| compound | symmetry | theory | mean on-site interatomic force constant (IFC) for Ta [N/m] | mean on-site interatomic force constant (IFC) for B [N/m] | mean on-site interatomic force constant (IFC) for O [N/m] |
|---|---|---|---|---|---|
| TaBO4 | I41/amd | r2SCAN | 572 | 450 | 353 |